Simulation summary

Q: What does DFT (r2SCAN) give for Ti2CuAl (Pmmm)?
A: The lattice constant a is 2.904 Å, the lattice constant b is 3.879 Å, the lattice constant c is 5.340 Å, the density is 5.143 g/cm³, the mean distance to the nearest neighbour is 2.641 Å and the shortest distance between two atoms is 2.613 Å.

Task: estimate the DFT-PBE result for Ge1 N8 Si2 Sn3 (#6) (remark: doubtful).
Answer: hole mass (harmonic mean over directions) 7.090 m_e